* ThGaAl (space group P-6m2): r2SCAN calculated density 8.02 g/cm³, decomposition energy (negative if stable) -16 meV per atom, cohesive energy 4.77 eV atom⁻¹, DOS at the Fermi level 0.18 per eV per atom
* AsTeBr (space group F-43m), (311) surface: r²SCAN+rVV10 surface energy γ 0.28 J/m^2
* Sn2TaO6 (space group C2): r²SCAN+rVV10 formation energy per atom -2.31 eV atom⁻¹
* In2GeSe (space group I-42d): r²SCAN+rVV10 rigidity modulus 22 GPa, E 57 GPa
* CaSnN2 (space group I-42d): the relaxation of a second structure type (r²SCAN+rVV10) DFT band gap change on transformation to the α-NaFeO2-type structure 0.53 eV, ΔV/V0 (original phase → α-NaFeO2 type) -16.5 %
* CuMoO3 (space group P-1): r2SCAN calculated density 5.36 g/cm³, decomposition energy (negative if stable) 53 meV per atom, cohesive energy 5.22 eV atom⁻¹, DOS at the Fermi level 0.16 per eV per atom
* MgTi14O25 (space group P1): r²SCAN+U altermagnetic (AM) stabilisation energy ΔE = min(E_non-AM) − min(EAM) -0.5 meV per magnetic atom
* BaIr2O5 (space group Imma): r2SCAN formation energy per atom -1.47 eV atom⁻¹
* BaIrTe3 (space group P21/c): r2SCAN formation energy per atom -0.99 eV atom⁻¹
* AgCuAl2Se4 (space group I-42m): HSE06 formation energy per atom -0.76 eV atom⁻¹
* SrLa2ZnO5 (space group P4212): r2SCAN calculated density 6.27 g/cm³, decomposition energy (negative if stable) 51 meV per atom, cohesive energy 5.84 eV atom⁻¹
* SrCuS2O6 (space group P21/m): r2SCAN volume per atom 15.5 Å^3/atom
* SrCaSi2F12 (space group P-42m): HSE06 theoretical direct band gap 9.84 eV
* SiB2O5 (space group P21): HSE06 theoretical direct band gap 8.33 eV
* Y6Fe3Ni (space group Amm2): r2SCAN (remark: the magnetic order is undecided) net spin moment 0.42 μ_B/atom
* Ru2IrO7 (space group P21/c): r²SCAN+rVV10 maximum atomic magnetic moment μ_max 0.80 μ_B, saturation magnetisation μ_0M_s 0.00 T